First-principles data

compound & case & method & remark & atoms-in-molecules (AIM) Bader charge of Hf [e] & combined Bader charge of the ligands [e] & displacement of the Hf atom away from the surface [Å] & minimum Hf-surface bond length [Å] & number of surface atoms still bonded to the Hf atom \\
\hline
fluorinated monoclinic HfO2(-111) surface at a F coverage of 18.3 nm⁻² & top Hf atom (originally bonded to already come out onto the surface, 6.3 Å from its site, and has 6 F) carrying 4 Br (the surface has 4 F fewer), surface: rebuilt, cell area: 1.31 nm² & r2SCAN+rVV10 & a state may be metastable; the surface has many rebuilt forms, and lower ones may exist; the surface is metastable, as it has a lower form & 2.42 & -2.28 & 0.16 & 2.18 & 2 \\